BeCdSn₂As₄ (I-42m), neutral Sn vacancy defect, 32-atom cell, from the pure elements
functional: LDA
remark: doubtful: it includes the strain energy of another functional's geometry
formation energy: 3.91 eV

ordered Ge₀.₆Si₀.₄ (C2/c), neutral Ge self-interstitial, 50-atom cell, Ge-rich
functional: r²SCAN
remark: doubtful
formation energy: 4.39 eV